Simulation summary

near-interface Si dangling bond backed by three O, SiO2 on Si0.75Ge0.25(110) strained to Si, 4.3 Å into the amorphous SiO2 from interface 2, total charge 0, reaction: Si-H → bare Si + H on a nearby anion by HSE06 + transition-state theory with a kT/h prefactor (remark: one path at one site in one model; this method missed its lab check) → log10 of the ZPE-corrected forward rate constant in s⁻¹ at 125 °C -33.6, log10 of the ZPE-corrected forward rate constant in s⁻¹ at 400 °C -14.4